Simulation summary

N on O's site near the interface of amorphous Al2O3 on amorphous In3GaZn2O8, 6.9 Å into the amorphous In3GaZn2O8 from interface 1, at a site bonded to 1 Ga + 1 In + 2 Zn
functional: TASK
remark: one site in one model; shallow levels aren't counted; includes a wider rearrangement of the stack; a more oxidized form may be more stable
thermodynamically stable charge state with EF at the valence band maximum of amorphous In3GaZn2O8: 5 e
q(EF = E_CBM), a-In3GaZn2O8: -1 e